| compound | symmetry | functional | onset of opposite-spin states below the top of the valence band [eV] | energy of the other spin channel's band edge above the conduction band minimum [eV] |
|---|---|---|---|---|
| PuOBr | P4/nmm | r2SCAN+U | 2.25 | 1.21 |